Simulation summary

r2SCAN on HSE06 geometries gives the O(i)–In(Si) complex in diamond cubic silicon (charge 0, spin 1/2, about Cs symmetry, nucleus: Si with 4 Si at 2.35 to 2.37 Å, 3.73 Å from the atom with the most spin, mean of 2 alike) a net spin on the atom (in its Voronoi cell) of 0.033 electrons.